Calculated properties

PtPdSi2 in P21/m, monoclinic | DFT (PBEsol) | lowest optical phonon frequency at Γ (imaginary shown as negative) 65.73 cm-1
Fe2CoAu in Pmmm, orthorhombic | PET-OMat-S (machine-learned potential) | lowest optical phonon frequency at Γ (imaginary shown as negative) 117.1 cm-1
PtNi2Cu2Al5 in P3m1, trigonal | SevenNet-l3i5 (machine-learned potential) | lowest optical phonon frequency at Γ (imaginary shown as negative) 46.55 cm-1
PdNiGaAl in P4mm, tetragonal | PET-OMat-S (machine-learned potential) | lowest optical phonon frequency at Γ (imaginary shown as negative) 96.05 cm-1
KScBr4 in Cmmm, orthorhombic | DFT (PBEsol) | lowest optical phonon frequency at Γ (imaginary shown as negative) -25.13 cm-1
Pb3S2Se in I4/mmm, tetragonal | MACE-MPA-0 (machine-learned potential) | lowest optical phonon frequency at Γ (imaginary shown as negative) -28.40 cm-1
ordered PtGe0.5Si0.5 in Pmn21, orthorhombic | PET-OMAD-S (machine-learned potential) | lowest optical phonon frequency at Γ (imaginary shown as negative) 30.74 cm-1
ordered Zr0.2Ti0.8N in Immm, orthorhombic | MACE-MPA-0 (machine-learned potential) | lowest optical phonon frequency at Γ (imaginary shown as negative) 135.2 cm-1
Cd3F2Br4 in I4/mmm, tetragonal | DFT-LDA | lowest optical phonon frequency at Γ (imaginary shown as negative) -50.74 cm-1
Cu2InAlO4 in C2/m | DFT (PBE) | lowest optical phonon frequency at Γ (imaginary shown as negative) 99.54 cm-1
ordered Hf0.5Ti0.5N in Pmmn, orthorhombic | SevenNet-0 (machine-learned potential) | lowest optical phonon frequency at Γ (imaginary shown as negative) 91.53 cm-1
In2GaPAs2 in P3m1, trigonal | DFT (PBE) | lowest optical phonon frequency at Γ (imaginary shown as negative) 41.03 cm-1
RuIr3O8 in Cmmm, orthorhombic | DFT (PBEsol) | lowest optical phonon frequency at Γ (imaginary shown as negative) 173.6 cm-1
Ti4InC2Sb in P-6m2, hexagonal | PET-MAD-S 1.6 (machine-learned potential) | lowest optical phonon frequency at Γ (imaginary shown as negative) 69.14 cm-1
RuNiSi4 in P4/mmm, tetragonal | DFT (PBEsol) | lowest optical phonon frequency at Γ (imaginary shown as negative) 130.6 cm-1
CdMnTe2 in P-3m1, trigonal | MACE-MPA-0 (machine-learned potential) (remark: not the ground state) | lowest optical phonon frequency at Γ (imaginary shown as negative) 59.09 cm-1
MnCoPd2 in Pmmm, orthorhombic | DFT (PBE) | lowest optical phonon frequency at Γ (imaginary shown as negative) 95.45 cm-1
BiSbSTe2 in Cm | PET-OMAD-S (machine-learned potential) | lowest optical phonon frequency at Γ (imaginary shown as negative) 34.30 cm-1
NiCu4 in C2/m, monoclinic | EAM (force field) | lowest optical phonon frequency at Γ (imaginary shown as negative) 125.8 cm-1
IrNiGe2 in Pmn21, orthorhombic | PET-OMat-S (machine-learned potential) | lowest optical phonon frequency at Γ (imaginary shown as negative) 70.86 cm-1
Ta5WC6 in Cmmm | PET-OMAD-S (machine-learned potential) | lowest optical phonon frequency at Γ (imaginary shown as negative) -66.17 cm-1
Fe2PtPd in P4/mmm, tetragonal | PET-OMat-S (machine-learned potential) | lowest optical phonon frequency at Γ (imaginary shown as negative) 85.89 cm-1
lutetium niobate in P21, monoclinic | MACE-MPA-0 (machine-learned potential) | lowest optical phonon frequency at Γ (imaginary shown as negative) 108.7 cm-1
GaAlS3 in C2/m, monoclinic | DFT (PBEsol) | lowest optical phonon frequency at Γ (imaginary shown as negative) -29.90 cm-1
Sc3In2AlN6 in C2/m, monoclinic | DFT (PBE) | lowest optical phonon frequency at Γ (imaginary shown as negative) 111.1 cm-1 | relative permittivity ε_r (electronic contribution, averaged over directions) 8.647 | n_avg (long-wavelength limit, mean over directions) 2.941
VReSi4 in C2/m, monoclinic | PET-OMat-S (machine-learned potential) | lowest optical phonon frequency at Γ (imaginary shown as negative) 172.8 cm-1
Ta2NbCN2 in Amm2, orthorhombic | PET-MAD-S 1.6 (machine-learned potential) | lowest optical phonon frequency at Γ (imaginary shown as negative) 173.9 cm-1
Sn2Ge2SeTe3 in Cm | PET-OMat-S (machine-learned potential) | lowest optical phonon frequency at Γ (imaginary shown as negative) 41.13 cm-1
Fe2Co2Ni in C2/m, monoclinic | PET-OMat-S (machine-learned potential) | lowest optical phonon frequency at Γ (imaginary shown as negative) 106.8 cm-1
Li6AgZn in R-3m, rhombohedral | PET-OMat-S (machine-learned potential) | lowest optical phonon frequency at Γ (imaginary shown as negative) 64.14 cm-1
Hf4CP4 in I4/mmm, tetragonal | DFT (PBEsol) | lowest optical phonon frequency at Γ (imaginary shown as negative) 13.93 cm-1
Al2InGa3Sb6 in Cm, monoclinic | PET-MAD-S 1.6+D3(BJ) (machine-learned potential) | lowest optical phonon frequency at Γ (imaginary shown as negative) 39.79 cm-1